Calculated properties

- BaF6Rh in R-3: r2SCAN depth of the opposite-spin VBM below the overall VBM 0.34 eV, energy of the other spin channel's band edge above the conduction band minimum 2.37 eV